DFT results

1. Zn4BeSe2Te3 (space group R3m): PBEsol ΔH_f -0.47 eV/atom
2. Li3POSe3 (space group Cm): HSE06 (remark: doubtful: it includes the strain energy of another functional's geometry) ΔH_f -1.24 eV/atom
3. Ca5N2SeS (space group Cm): HSE06 ΔH_f -1.37 eV/atom
4. InZnPSe (space group R3m): HSE06 ΔH_f -0.58 eV/atom
5. SnMg7 (space group P-6m2): LDA ΔH_f -0.07 eV/atom
6. C3H20N4Se10 (space group Fmm2): rVV10 ΔH_f -0.03 eV/atom
7. Al3Ga3InSb7 (space group R3m): PBEsol ΔH_f -0.10 eV/atom
8. TiSn3S8 (space group P3m1): r2SCAN+D3(BJ) ΔH_f -0.81 eV/atom
9. BaKGeO3F (space group P-6m2): PBEsol ΔH_f -2.19 eV/atom
10. Ge6S3Se2Te (space group Cm): PET-OMAD-S (machine-learned potential) ΔH_f -0.22 eV/atom
11. MnAlCl6 (space group C2/m): rev-vdW-DF2 ΔH_f -1.39 eV/atom
12. LiTlO (space group Pmmn): RPA@r2SCAN ΔH_f -1.31 eV/atom
13. Hf3NbCN2 (space group Imm2): PET-OMat-S (machine-learned potential) ΔH_f -1.22 eV/atom
14. ReSTe (space group P-6m2): PET-OMat-S (machine-learned potential) (remark: doubtful: it includes the strain energy of another functional's geometry) ΔH_f -0.01 eV/atom
15. Ga8Te5Se3 (space group Pm), Pm ordering, 19% unlike pairs: PBEsol+D3(BJ) (remark: doubtful: it includes the strain energy of another functional's geometry) ΔH_f -0.33 eV/atom
16. TcK2FCl5 (space group I4mm): WC (remark: doubtful: it includes the strain energy of another functional's geometry) ΔH_f -1.62 eV/atom
17. CoGe2F6 (space group P-1): r2SCAN+rVV10 (remark: doubtful: it includes the strain energy of another functional's geometry) ΔH_f -2.23 eV/atom
18. Al3InBN5 (space group Cm): HSE06 ΔH_f -0.96 eV/atom
19. Co5Cu3 (space group Pmm2): PBEsol ΔH_f 0.14 eV/atom
20. AlZnAgSc (space group F-43m): HSE06 ΔH_f -0.33 eV/atom
21. PdNi2Si2 (space group I4/mmm): LDA (remark: doubtful: it includes the strain energy of another functional's geometry) ΔH_f -0.34 eV/atom
22. Y2Pt (space group Pnma): SG4 (remark: doubtful: it includes the strain energy of another functional's geometry) ΔH_f -0.87 eV/atom
23. Ru3V (space group Pm-3m): WC ΔH_f -0.08 eV/atom
24. Cd8S3O2SeTe2 (space group Pmm2): PBEsol ΔH_f -0.55 eV/atom